Calculated properties

IrO$_{2}$ [No. 136], P bound to the Ir vacancy, P in 6-fold O coordination by r2SCAN -> q$_{Bader}$(P) 3.50 e, V$_{Bader}$(P) 3.4 Å^3
zinc-blende InP, phosphorus-hydrogen pair (P$_{In}$–H$_{i}$), charge state +1 by r2SCAN -> atoms-in-molecules (AIM) charge of one phosphorus atom 0.9 Å from the defect's center -0.09 e, atoms-in-molecules (AIM) charge of one phosphorus atom 2.3 Å from the defect's center 0.05 e, mean Bader charge per atom for 3 In atoms lying 2.8 Å from the defect center 0.82 e, mean Bader charge per atom for 3 P atoms lying 3.8 Å from the defect center -0.58 e, mean Bader charge per atom for 3 P atoms lying 4.5 Å from the defect center -0.81 e, mean Bader charge per atom for 5 In atoms lying 4.7 Å from the defect center 0.82 e
P atom dissolved interstitially in amorphous W$_{2}$C, initial guess: largest voids, structure relaxed, mean across sites by r2SCAN (remark: a learned potential made the glass) -> net Bader charge on P at the saddle point of the lowest-barrier jump -0.69 e, atoms-in-molecules (AIM) volume of P at the saddle of the easiest diffusion jump 14.3 Å^3, P magnetic moment at the saddle point of the easiest hop 0 Bohr magnetons, NN distance of P (saddle point, lowest-barrier hop) 2.12 Å
P atom dissolved interstitially in amorphous Ti$_{47}$N$_{33}$O$_{20}$, initial guess: largest voids, structure relaxed, mean across sites by r2SCAN (remark: a learned potential made the glass) -> net Bader charge on P at the saddle point of the lowest-barrier jump -0.59 e, atoms-in-molecules (AIM) volume of P at the saddle of the easiest diffusion jump 19.6 Å^3, P magnetic moment at the saddle point of the easiest hop 0 Bohr magnetons, NN distance of P (saddle point, lowest-barrier hop) 2.02 Å